Computed values

At the PBEsol ΔSCF on r2SCAN geometries level, Hᵢ–O(N) in BN (boron nitride) (F4̄3m) (charge 0, atom: B with 1 H at 1.11 Å and 3 N at 1.54 Å, 1.1 Å from the defect) (remark: such values missed their lab check, which had only other elements) shows a B 1s core-level shift relative to the perfect crystal of -1.49 eV.
According to r2SCAN ΔSCF, the point defect Bᵢ in quartz (silicon(IV) oxide) (P3₂21) (charge -1, atom: B with 1 O at 1.31 Å and 2 Si at 1.96 to 1.98 Å, part of the defect) (remark: such values missed their lab check, which had only other elements) has a B 1s core-level shift with respect to B_Si in the -1 charge state of -3.29 eV, an initial-state contribution to the B 1s core-level shift relative to substitutional B on the Si site in charge state -1 of -2.11 eV and a final-state screening term in ΔEB(B 1s) relative to B_Si(q = -1) of -1.18 eV.
At the PBEsol ΔSCF on r2SCAN+rVV10 geometries level, a B atom (bonded to 3 H, and to 2 Si of the surface) of intact adsorbed BH3 on clean Si(100)-p(2×2) with buckled dimers (coverage = 0.85/nm2) (remark: not checked against measurements; partly dissociated, with a bond stretched by over 18%) shows an EB(B 1s) − EB(B 1s of B bonded to 3 H in gas-phase BH₃) of -4.50 eV.
According to PBEsol ΔSCF on r2SCAN geometries, Cᵢ–B(Si) in 4H-carborundum (P6₃mc) (4H polytype, charge -1, on the Si site with 4 C at 1.88 to 1.89 Å, atom: B with 3 C at 1.48 to 1.61 Å, part of the defect) (remark: such values missed their lab check, which had only other elements) has a B 1s core-level shift with respect to B_Si in the -1 charge state of -0.58 eV.